First-principles data

We ran PBE on NbTaCu2S6 (Pmc21, #26) and found that its maximum distance from Ta to its first-shell neighbors is 2.811 Å.
We ran LDA on NiCoSi4 (R-3m, #166) (+1% [11-20] uniaxial strain) and found that its electronic DOS in a window of about ±0.4 eV centered on the Fermi energy is 0.214 states/eV per atom.
When phosphorus (P) (Cmce, #64) is calculated with optB88-vdW, the electronic DOS in a window of about ±0.2 eV centered on the Fermi energy is 0.019 states/eV per atom.
We ran PBEsol on MgZn6O7 (C2/m) (-2.4% uniaxial strain along [010]) and found that its cell volume per atom is 9.6 Å³/atom.
When CrZrN2 (R-3m, #166) (at p = 6 GPa) is calculated with PBEsol, the unit-cell parameter a is 3.120 Å, the unit-cell parameter c is 14.00 Å, the ρ_calc is 7.227 g/cm³, the avg. NN distance rNN is 2.116 Å and the average distance from the Cr site to its 6 nearest neighbors is 2.084 Å.
When ordered Ta0.5Nb0.5Ru (P4/mmm, #123) is calculated with PBEsol, the elastic constant C13 is 199.2 GPa, the elastic constant C33 is 351.1 GPa, the elastic constant C44 is 79.92 GPa, the ν_VRH is 0.346, the longitudinal sound velocity vl (polycrystalline) is 5.400 km s⁻¹ and the transverse acoustic velocity vT in polycrystalline form is 2.621 km s⁻¹.
We ran SevenNet-l3i5 (machine-learned potential) on AlInO3 (R3c) (remark: without LO-TO splitting) and found that its highest Γ-point phonon frequency is 669 cm⁻¹.
When ε-bismuth(III) oxide ((100) plane strained biaxially by -1%) is calculated with PBEsol, the maximum distance from Bi to its first-shell neighbors is 2.496 Å and the strain along the (100) plane normal is 1.131 %.
We ran PBE on a 2D sheet of cadmium chloride (CdCl2) (in-plane uniaxial ε = +3%, ⊥ shortest lattice translation, other dimensions kept constant) and found that its strain energy is 2.842 meV per atom and its uniaxial stress (tension positive) is 0.764 N/m.
When MoSiC2 (P3m1, #156) ((0001) plane strained biaxially by +1.6%) is calculated with PET-OMat-S (machine-learned potential), the strain energy is 6.155 meV per atom and the mean in-plane stress (negative in compression) is 5.005 GPa.
We ran vdW-DF2 on ReMo3S8 (Imm2, #44) ((010) plane strained biaxially by +2%) and found that its electronic DOS in a window of about ±0.4 eV centered on the Fermi energy is 0.346 states/eV per atom.
When ZnHgCdSe3 (P3m1, #156) is calculated with PBEsol (remark: doubtful), the Voigt–Reuss–Hill shear modulus is 16.76 GPa, the Hill Young's modulus EH is 45.62 GPa, the elastic constant C11 is 78.33 GPa, the elastic constant C12 is 42.31 GPa, the elastic constant C13 is 39.30 GPa and the elastic constant C33 is 94.59 GPa.
We ran PBE+SOC on D022 tantalum trialuminide (I4/mmm, #139) (at p = 4 GPa) and found that its electronic DOS in a window of about ±0.2 eV centered on the Fermi energy is 0.141 states/eV per atom.
When WGeO4 (Pnna) (-1% biaxial strain in the (010) plane) is calculated with PBE, the electron effective mass is 1.84 m₀.
We ran PBEsol on CdCa2H6 (I4/mmm, #139) (remark: without LO-TO splitting) and found that its highest Γ-point phonon frequency is 1376 cm⁻¹.
We ran GLLB-SC on BeCdZnS3 (P3m1) and found that its mh* (harmonic average over directions) is 0.579 m₀.